Formula; Symmetry; Method; Result
MgMoO4; Cmcm; r²SCAN; "hole mass (along a) 0.75 m_e; hole mass (along c) 2.2 m_e; hole mass (along b) 3.7 m_e"
rosenhahnite (Ca3Si3O10H2); -; r2SCAN shifted to the HSE06 gap; "onset of direct absorption at 1 per μm 7.34 eV; computed onset above band gap 0.71 eV; onset of direct absorption at 10 per μm 8.25 eV; direct absorption at 589 nm 0.00 per μm; efficiency of an ideal solar cell 0.5 μm thick by direct absorption 0.0 %"
MgGa2Se4 (magnesium gallium selenide); R-3m, #166; r2SCAN+rVV10; mean electron mass 0.15 electron masses
AgMnF4·4H2O; P2_1/m, #11; r2SCAN+U+rVV10; magnetisation 0.28 T
Ti6AlGe; P-6m2; r²SCAN; "wavelength (dip in reflectance) 670 nm; reflectance (dip in reflectance) 53 %"
HgNp2Cl6; C2/m; HSE06; computed band gap 3.5 eV
NaCl-type rubidium bromide; -; r2SCAN+rVV10; "mean Bader charge (Rb) 0.84 e; mean Bader charge (Br) -0.84 e"
Ag2BeGeSe4; I-4; r²SCAN; "bulk over shear modulus 3.22; longitudinal sound speed 3.90 km/s; transverse sound speed 1.83 km/s; mean sound speed 2.06 km/s; Debye temperature 215 K; minimum lattice thermal conductivity 0.52 W/(m K)"
ZnIr3Fe2; P4/mmm, #123; r²SCAN; "field gradient Vzz (Fe) 0.81 ×10²¹ V/m²; field gradient's asymmetry (Fe) 0.00; field gradient Vzz (Zn) -0.59 ×10²¹ V/m²; field gradient's asymmetry (Zn) 0.00; quadrupole coupling size (Zn) 1.73 MHz; highest NQR line (Zn) 0.519 MHz"
Ta3HfSi2; Fmm2, #42; r²SCAN; energy of formation -0.6 eV per atom
LiNb3O8 (lithium triniobate); P2_1/c, #14; r²SCAN; "elastic constant (C11) 175 GPa; elastic constant (C12) 68.4 GPa; elastic constant (C13) 68.5 GPa; elastic constant (C22) 207 GPa; elastic constant (C23) 69.9 GPa; elastic constant (C33) 170 GPa"
Zn4AuCu4; I4/mmm, #139; r²SCAN; "interband ε2 (3 eV) 9.5; interband ε2 (5 eV) 4.9"